Computed values

PBEsol run on CoNiGeSi (P21), under biaxial strain of -2% in the (001) plane finished: V/N = 11.3 Å3/atom